Calculated properties

Within GGA-PBEsol, B2 TiRu is found to have an EPC constant λ of 0.140 and a mean free path l_e of conduction electrons at 300 K of 34.08 nm. Within r²SCAN, CaF2-type PtGa2 is found to have an EPC constant λ of 0.684 and a mean free path l_e of conduction electrons at 300 K of 8.040 nm. Hf (space group Fm-3m) was studied in r²SCAN, where its EPC constant λ equals 0.979 and its mean free path l_e of conduction electrons at 300 K equals 2.605 nm. Experimentally, Hf (P63/mmc) has an electron–phonon coupling constant of 0.34 (empirical, from tunnelling, Tc and specific heat). β-WB was studied in GGA-PBEsol, where its EPC constant λ equals 0.673 and its mean free path l_e of conduction electrons at 300 K equals 5.961 nm. cubic TiN (space group Fm-3m) (constrained to the TiC lattice) was studied in r²SCAN, where its EPC constant λ equals 0.985 and its mean free path l_e of conduction electrons at 300 K equals 2.537 nm. β-LiAl (space group Fd-3m) (P = 20 GPa) was studied in GGA-PBEsol (remark: doubtful), where its EPC constant λ equals 0.222. Within r²SCAN, Cu3Au-type ScPt3 (remark: doubtful) is found to have an EPC constant λ of 0.333. Within GGA-PBEsol, rock-salt LaTe (space group Fm-3m) (at 1.5 GPa) (remark: doubtful) is found to have an EPC constant λ of 0.422. cubic Al (space group Fm-3m) (P = 20 GPa) was studied in GGA-PBEsol, where its EPC constant λ equals 0.238 and its mean free path l_e of conduction electrons at 300 K equals 45.81 nm. In experiments on Al (Fm-3m) at ambient pressure, the electron–phonon coupling constant is 0.4. L12 ScAl3 (ε_biax = -3% in the (110) plane) was studied in GGA-PBEsol, where its EPC constant λ equals 0.189 and its mean free path l_e of conduction electrons at 300 K equals 23.59 nm. Within r²SCAN, body-centered cubic Nb is found to have an EPC constant λ of 1.585 and a mean free path l_e of conduction electrons at 300 K of 2.377 nm. When Nb (Im-3m) is measured, the electron–phonon coupling constant is 1 (approximate). cubic NbC (P = 5 GPa) was studied in GGA-PBEsol, where its EPC constant λ equals 0.765 and its mean free path l_e of conduction electrons at 300 K equals 4.430 nm. Measurements on NbC (NaCl type, Fm-3m) at ambient pressure find an electron–phonon coupling constant of 0.7 (by McMillan's formula, derived from measured Tc and Debye temperature). Within r²SCAN, B2 YCu is found to have an EPC constant λ of 0.412 and a mean free path l_e of conduction electrons at 300 K of 6.331 nm. Within r²SCAN, cubic Ca3SiN (space group Pm-3m) (remark: doubtful) is found to have an EPC constant λ of 0.408. fluorite-type AuGa2 was studied in r²SCAN, where its EPC constant λ equals 0.570 and its mean free path l_e of conduction electrons at 300 K equals 11.04 nm. Measurements on it find an electron–phonon coupling constant of 0.442 (fluorite, single crystal, by McMillan's formula, from measured Tc, assuming mu* = 0.1). Within GGA-PBEsol, bcc Rb is found to have an EPC constant λ of 0.167 and a mean free path l_e of conduction electrons at 300 K of 18.74 nm.